Calculated properties

formula; symmetry; case; method; remark; result; experiment
cubic Ti₂Co; Fd-3m, #227; -; r2SCAN meta-GGA; -; net magnetic moment μ 0.00 Bohr magnetons per atom; -
scheelite-type BaMoO₄; I4₁/a, #88; -; B3LYP; -; "electronic contribution to the dielectric constant 3.16; lowest zone-centre optical mode frequency 81 cm-1; highest phonon frequency at Γ with the non-analytical term correction 914 cm-1"; -
hexagonal ZrN(10-10) surface; P6₃/mmc, #194; -; r2SCAN meta-GGA; -; vacuum work function 3.11 eV; ZrN (Fm-3m): work function 3.9 eV
monoclinic Ti₂VO₄; C2/m, #12; temperature: 300; Boltzmann equation in the hybrid HSE06; without scattering by spins; "directionally averaged HSE06 κL at 300 K 18.17 W m⁻¹ K⁻¹; lowest directional lattice thermal conductivity at 300 K from the Boltzmann transport equation with HSE06 13.08 W m⁻¹ K⁻¹; κL anisotropy (max/min) at 300 K from the HSE06 phonon BTE 1.65"; -